Calculated properties

The band of the torsion of SiH2 bonded to Si (mixed with the motion of the slab's own bonds; the lower in wavenumber of 2 such; one mode per cell) at the reacting site after the step Si2H6(g) → Si2H5* + H* (at the two atoms of one dimer (bare Si and bare Ge)) on (2×1) reconstruction of clean Si(001) (in-plane cell area of 2.4 nm²) was studied in PBEsol (remark: not checked against measurements; the product may have lower forms; less sure, as it couples to atoms that were held; rough, from few k-points), where its IR band intensity per simulation cell (sum over both field directions parallel to the surface) equals 25 km/mol.
Within HSE06-D3(BJ), the band of the scissor of NH2 bonded to Hf and Si (mixed with the scissor of NH2 bonded to Si; 2 modes per cell) at the reacting site after the step N-H* + HfCl4 → N-HfCl3* + HCl on NH2-terminated α-cristobalite SiO2(101) (4.9 NH2/nm²) (in-plane cell area of 1.6 nm²) (remark: not checked against measurements; one of several forms of this termination; the product may have lower forms) is found to have an infrared band strength per cell for out-of-plane polarisation of 15 km/mol.
Within PBEsol, the band of the rock of NH2 bonded to Si (the higher in wavenumber of 2 such; one mode per cell) at the reacting site after the step N-H* + SiMe3(NMe2) → N-SiMe2(NMe2)* + CH4 on β-Si3N4(0001) with 6.0 NH2 and 6.0 NH per nm² (1.5 nm² cell) (remark: not checked against measurements; the product may have lower forms) is found to have an infrared band strength per cell for out-of-plane polarisation of 12 km/mol.